Computed values

r2SCAN+rVV10 predicts that SiHCl3 adsorbed on the clean, buckled-dimer Ge(100)-p(2×2) surface (intact molecule, surface coverage 0.78 nm^-2) (remark: at best metastable, as a reacted form is lower in r2SCAN+rVV10) has a minimum nonbonded Cl(ads)···Ge(surf) distance of 2.93 Å, a largest Δr(Si–Cl) upon adsorption of 0.036 Å and a largest Δr(Si–H) upon adsorption of 0.001 Å.

r²SCAN gives interstitial N at the coincidence interface of tetragonal WSi2(110) with N-terminated TiN(111) (Γ = 1/0.71 atoms/nm², 4:9 interface supercell, twisted by 0.2°, TiN lattice strained 1.2% and 0.4%) (remark: not checked against measurements; an idealized interface, with no sites tried inside the TiN; the fracture surfaces are metastable) a free surface segregation energy, bulk WSi2 interstitial site → WSi2 fracture surface (negative when surface-bound) of -4.22 eV.